| Compound | System | Theory | Remark | Titanium 2p3/2 core-electron binding energy shift (ΔCEBE) from the same level in the substrate [eV] |
|---|---|---|---|---|
| clean C54-TiSi2(001) slab | surface Ti atom (bonded to 8 Si, and to P of the adsorbate; 0.1 Å below the adsorbate-free surface's top heavy atom) beside intact adsorbed PCl3, 0.64 nm⁻² coverage | RPBE ΔSCF on r2SCAN+rVV10 geometries | its lab check passed, but had no case like this; the thin slab distorts; the surface is metastable, as it has a lower form; at best metastable, as a reacted form is lower | 0.06 |